Calculated properties

HSE06 predicts that 4H-germanium (space group P6_3/mmc) (initial space group P63/mmc) (remark: doubtful: it includes the strain energy of another functional's geometry) has an energy relative to the diamond cubic phase of 6.58 meV/atom.